DFT results

[DFT (r2SCAN)] Al2NbNiRu2 (010) surface (Amm2), 6.3 Å thick: surface energy per unit area = 2.23 J m⁻²
[PET-MAD-S 1.6 (machine-learned potential)] Al5Ni2Zr (100) surface (I4/mmm), 4.0 Å thick: surface energy per unit area = 1.86 J m⁻²